Computed values

At the r²SCAN+rVV10 level, the reaction O-H* + InMe3 → O-InMe2* + CH4 (first ligand exchange) on AlN(10-10), with one OH on each top Al and one H on each top N (0.93 nm² cell) shows a Bader charge of the reacting In atom at the transition state of 1.44 e and a Bader charge of the reacting C atom at the transition state of -0.45 e.

At the r²SCAN+rVV10 level, the reaction Ga(C2H5)3(g) + H* → Ga(C2H5)2* + C2H6(g) (exchange with a surface group; the molecule's C atom bonds to the surface group's H atom, and the rest of the molecule stays on the surface) at a surface In atom on H-covered InN(0001) (H on three top atoms in four, 1.30 nm² cell) shows a Bader charge of the reacting In atom at the transition state of 1.15 e, a Bader charge of the reacting H atom at the transition state of -0.17 e, a Bader charge of the reacting Ga atom at the transition state of 1.13 e and a Bader charge of the reacting C atom at the transition state of -0.28 e.

At the r²SCAN+rVV10 level, the reaction H2(g) + Cl* → H* + HCl(g) (exchange with a surface group; the molecule's H atom bonds to the surface group's Cl atom, and the rest of the molecule stays on the surface) at a surface In atom on InP (110) surface, otherwise clean (next to an H-covered P atom, in-plane cell area 1.47 nm²) (remark: the saddle covers only part of the step) shows a Bader charge of the reacting In atom at the transition state of 1.07 e and a Bader charge of the reacting Cl atom at the transition state of -0.66 e.